ωB97M-V//ωB97X-D3(BJ) run on gaseous (CH2SiCl2)2, name: 1,1,3,3-tetrachloro-1,3-disilacyclobutane finished: cation relaxation energy (E_relaxed − E_neutral geometry) = -0.56 eV
ωB97M-V//ωB97X-D3(BJ) run on gaseous SeH, name: selenium monohydride finished: cation relaxation energy (E_relaxed − E_neutral geometry) = 0.00 eV, anion energy change on optimisation from the neutral molecule's geometry = 0.00 eV
ωB97M-V//ωB97X-D3(BJ) run on gaseous SbF3, name: antimony trifluoride finished: cation relaxation energy (E_relaxed − E_neutral geometry) = -0.33 eV
ωB97M-V//ωB97X-D3(BJ) run on gaseous SnCl3(OAc), name: (acetato)trichlorotin finished: ΔE for cation relaxation from the neutral equilibrium structure to a rearranged structure = -1.17 eV, anion energy change on optimisation from the neutral molecule's geometry = -1.43 eV
ωB97M-V//ωB97X-D3(BJ) run on gaseous CoEt(CO)3, name: tricarbonyl(ethyl)cobalt finished: cation relaxation energy (E_relaxed − E_neutral geometry) = -0.74 eV
ωB97M-V//ωB97X-D3(BJ) run on gaseous 1-C4F8, name: octafluoro-1-butene finished: cation relaxation energy (E_relaxed − E_neutral geometry) = -0.57 eV
ωB97M-V//ωB97X-D3(BJ) run on gaseous CoBr3, name: cobalt tribromide finished: ΔE for cation relaxation from the neutral equilibrium structure to a rearranged structure = -0.77 eV
ωB97M-V//ωB97X-D3(BJ) run on gaseous GeCl3(Me-amd), name: trichloro(N,N'-dimethylacetamidinato)germane finished: cation relaxation energy (E_relaxed − E_neutral geometry) = -0.43 eV
ωB97M-V//ωB97X-D3(BJ) run on gaseous Ir(CO)(PMe3), name: carbonyl(trimethylphosphine)iridium finished: cation relaxation energy (E_relaxed − E_neutral geometry) = -0.71 eV, anion energy change on optimisation from the neutral molecule's geometry = -0.37 eV
ωB97M-V//ωB97X-D3(BJ) run on gaseous MoMe6, name: hexamethylmolybdenum finished: adiabatic minus vertical energy of the cation (relaxed cation is a loose complex of fragments) = -3.30 eV, anion energy change on optimisation from the neutral molecule's geometry = -0.65 eV
ωB97M-V//ωB97X-D3(BJ) run on gaseous SiBr3I, name: tribromoiodosilane finished: cation relaxation energy (E_relaxed − E_neutral geometry) = -0.42 eV, anion energy change on optimisation from the neutral molecule's geometry = -1.12 eV
ωB97M-V//ωB97X-D3(BJ) run on gaseous TaCl4(SMe), name: tetrachloro(methanethiolato)tantalum finished: cation relaxation energy (E_relaxed − E_neutral geometry) = -0.95 eV, anion energy change on optimisation from the neutral molecule's geometry = -0.29 eV
ωB97M-V//ωB97X-D3(BJ) run on gaseous TiCl2(OtBu), name: (tert-butoxo)dichlorotitanium finished: cation relaxation energy (E_relaxed − E_neutral geometry) = -0.36 eV
ωB97M-V//ωB97X-D3(BJ) run on gaseous InH3(PH3), name: trihydrido(phosphine)indium finished: adiabatic minus vertical energy of the cation (relaxed cation is a loose complex of fragments) = -2.48 eV
ωB97M-V//ωB97X-D3(BJ) run on gaseous AuMe(CNMe), name: methyl(methyl isocyanide)gold finished: cation relaxation energy (E_relaxed − E_neutral geometry) = -0.19 eV
ωB97M-V//ωB97X-D3(BJ) run on gaseous CFBr3, name: tribromofluoromethane finished: ΔE for cation relaxation from the neutral equilibrium structure to a rearranged structure = -0.31 eV, anion energy change on optimisation from the neutral molecule's geometry = -1.02 eV
ωB97M-V//ωB97X-D3(BJ) run on gaseous Ti(NH2)2(NMe2)2, name: diamidobis(dimethylamido)titanium finished: cation relaxation energy (E_relaxed − E_neutral geometry) = -0.81 eV
ωB97M-V//ωB97X-D3(BJ) run on gaseous Cr(CO)6, name: hexacarbonylchromium finished: cation relaxation energy (E_relaxed − E_neutral geometry) = -0.46 eV
ωB97M-V//ωB97X-D3(BJ) run on gaseous CrO2Me2, name: dimethyldioxochromium finished: ΔE for cation relaxation from the neutral equilibrium structure to a rearranged structure = -3.19 eV, anion energy change on optimisation from the neutral molecule's geometry = -0.47 eV
ωB97M-V//ωB97X-D3(BJ) run on gaseous SiCl(NMe2)2, name: chlorobis(dimethylamido)silicon finished: cation relaxation energy (E_relaxed − E_neutral geometry) = -1.51 eV, anion energy change on optimisation from the neutral molecule's geometry = -0.93 eV
ωB97M-V//ωB97X-D3(BJ) run on gaseous CHI, name: iodomethylene (remark: a ground state's spin is unsure) finished: cation relaxation energy (E_relaxed − E_neutral geometry) = -0.54 eV, anion energy change on optimisation from the neutral molecule's geometry = -0.23 eV
ωB97M-V//ωB97X-D3(BJ) run on gaseous SiMe3(OtBu), name: (tert-butoxy)trimethylsilane finished: cation relaxation energy (E_relaxed − E_neutral geometry) = -0.45 eV
ωB97M-V//ωB97X-D3(BJ) run on gaseous ScO(OH), name: hydroxooxoscandium finished: cation relaxation energy (E_relaxed − E_neutral geometry) = -0.76 eV, anion energy change on optimisation from the neutral molecule's geometry = -0.09 eV
ωB97M-V//ωB97X-D3(BJ) run on gaseous CoI, name: cobalt monoiodide finished: cation relaxation energy (E_relaxed − E_neutral geometry) = -0.01 eV
ωB97M-V//ωB97X-D3(BJ) run on gaseous Sb(OMe)3, name: trimethoxoantimony finished: cation relaxation energy (E_relaxed − E_neutral geometry) = -0.61 eV
ωB97M-V//ωB97X-D3(BJ) run on gaseous GeMe(OH)2, name: dihydroxo(methyl)germanium finished: cation relaxation energy (E_relaxed − E_neutral geometry) = -1.23 eV, anion energy change on optimisation from the neutral molecule's geometry = -0.75 eV
ωB97M-V//ωB97X-D3(BJ) run on gaseous GeCl3(dmae), name: trichloro(2-dimethylaminoethoxy)germane finished: ΔE for cation relaxation from the neutral equilibrium structure to a rearranged structure = -2.36 eV
ωB97M-V//ωB97X-D3(BJ) run on gaseous IrF5, name: iridium pentafluoride finished: cation relaxation energy (E_relaxed − E_neutral geometry) = -0.32 eV, anion energy change on optimisation from the neutral molecule's geometry = -0.49 eV
ωB97M-V//ωB97X-D3(BJ) run on gaseous CaMe2, name: dimethylcalcium finished: cation relaxation energy (E_relaxed − E_neutral geometry) = -0.43 eV, anion energy change on optimisation from the neutral molecule's geometry = -0.10 eV
ωB97M-V//ωB97X-D3(BJ) run on gaseous MoO2Cl2(OH2), name: aquadichlorodioxomolybdenum finished: cation relaxation energy (E_relaxed − E_neutral geometry) = -1.08 eV, anion total energy change from the neutral's equilibrium geometry to its own (a weakly bound complex of fragments) = -1.37 eV
ωB97M-V//ωB97X-D3(BJ) run on gaseous Zn(NHMe)2, name: bis(methylamido)zinc finished: cation relaxation energy (E_relaxed − E_neutral geometry) = -0.27 eV
ωB97M-V//ωB97X-D3(BJ) run on gaseous V(SiH3)3, name: tris(silyl)vanadium finished: ΔE for cation relaxation from the neutral equilibrium structure to a rearranged structure = -1.60 eV, anion energy change on optimisation from the neutral molecule's geometry = -1.64 eV